Computed values

| Formula | Space group | System | Method | Result |
|---|---|---|---|---|
| tetragonal WSi2 | I4/mmm | (110) surface, 9.1 Å film | DFT-PBEsol | mean distance to the nearest neighbour 2.523 Å; distance between the film's outermost nuclei 6.901 Å; shortest distance between two atoms 2.494 Å |
| Rb₅H₄Cl | No. 139 | (001) facet, film thickness 9.3 Å | DFT-PBE | electron affinity 0.91 eV |
| GeSiO₄ | No. 109 | (110) facet, film thickness 8.6 Å | SevenNet-0 (machine-learned potential) | surface energy 0.82 J/m² |
| Ir₂PdCuB₂ | No. 9 | - | DFT-PBE | lattice constant a 6.636 Å; lattice constant b 10.08 Å; lattice constant c 5.486 Å; density 12.99 g/cm³; mean distance to the nearest neighbour 2.143 Å; β of the conventional cell 126.6 ° |